## monoclinic ordered In<sub>0.5</sub>Ga<sub>0.5</sub>N in Cm, ε_[010] = -1%, uniaxial
GFN1-xTB (tight binding) results
volume: 14.9 Å³/atom